DFT results

the gas-phase silylation Sn(CH3)4 + Si2H6 → Sn(SiH3)(CH3)3 + SiH3CH3 by ωB97X-D3(BJ) -> new Sn–Si bond length in the first product 2.54 Å, Mayer bond order of the new Sn-Si bond in the first product 0.88, Sn Hirshfeld charge (first product) 0.41 e, length of the newly formed Si–C bond in the second product 1.87 Å, Mayer bond order between the newly bonded Si and C atoms in the second product 1.10, Hirshfeld charge on Si in the second product 0.31 e